We ran r2SCAN+rVV10 with HSE06 band edges on R-3m PdCoO2(01-15) on Fm-3m BaTe(100) (remark: this method failed a lab check: a barrier's change between two metals on one substrate) and found that its electron barrier is 0.882 eV and its hole barrier is 1.16 eV. We ran r2SCAN meta-GGA on TiNb<sub>3</sub>V<sub>8</sub>B<sub>8</sub>C<sub>4</sub> in Cmmm and found that its volume is 9.8 Å³/atom. We ran r2SCAN+rVV10 on NaF(100) (Fm-3m) deposited on LaCuO<sub>2</sub>(01-12) (R-3m) and found that its work of separation is 0.533 J/m², its shortest distance across is 2.35 Å and its interface dipole is -0.855 eV. When Al<sub>2</sub>O<sub>3</sub> covered by AlTi is calculated with r2SCAN with HSE06 band edges (remark: a learned potential made the glass; doubtful), the hole barrier is 4.61 eV. We ran r2SCAN+rVV10 on SrF<sub>2</sub>(110) (Fm-3m) deposited on Ca<sub>2</sub>Nb<sub>2</sub>O<sub>7</sub>(110) (Fd-3m) and found that its work of separation is 0.626 J/m², its shortest distance across is 2.10 Å and its interface dipole is -1.29 eV. We ran r2SCAN+rVV10 on a MoTeSe/WS<sub>2</sub> heterobilayer and found that its binding energy is 17.6 meV/Å², its spacing is 3.46 Å and its interface dipole is 0.0149 eV. When Ga<sub>2</sub>O<sub>3</sub>(0001) (R-3c) with a BN(0001) (P6<sub>3</sub>/mmc) overlayer is calculated with r2SCAN+rVV10 with HSE06 band edges, the valence offset (film less substrate) is -0.0412 eV and the conduction offset (film less substrate) is 0.841 eV. We ran r2SCAN meta-GGA on Mo/BeTe(110) and found that its interface energy is 1.68 J/m². When CuScO<sub>2</sub>(11-20) (P6<sub>3</sub>/mmc) with a ZnS(110) (F-43m) overlayer is calculated with r2SCAN+rVV10 with HSE06 band edges, the valence offset (film less substrate) is -0.314 eV and the conduction offset (film less substrate) is -0.563 eV. We ran r2SCAN meta-GGA on Ti<sub>6</sub>SnC<sub>3</sub> in P6<sub>3</sub>/mmc and found that its density is 5.28 g/cm³, its cohesive energy is 6.16 eV/atom and its states at Fermi level is 0.56 per eV per atom. We ran HSE06 with spin–orbit coupling on Si0.4375Ge0.5Sn0.0625/Si on Si0.75Ge0.25(001) and found that its electron barrier from the first layer into the second is -0.315 eV, its hole barrier from the first layer into the second is 0.613 eV, its computed first layer's gap is 0.663 eV and its computed second layer's gap is 0.961 eV. When monolayer HfSe2 on TaN(100) is calculated with r2SCAN+rVV10, the unrelaxed work of separation is 1.47 J/m², the spacing is 2.69 Å, the work function of the contact is 3.13 eV and the change of vacuum level on adding the sheet is 1.64 eV.